Computed values

With HSE06, we obtain for O vacancy in wurtzite ZnO (P63mc) (remark: further charges may be stable) a (2+/0) CTL above the VBM of 1.51 eV and a (2+/0) CTL below the CBM of 1.02 eV. With r²SCAN with HSE06 band edges, we obtain for C on P's site in HgP2 (P43212) (site 8b at 0.02 0.02 0.63) (remark: further charges may be stable) a (+/-) CTL above the VBM of 0.12 eV and a (+/-) CTL below the CBM of 1.69 eV.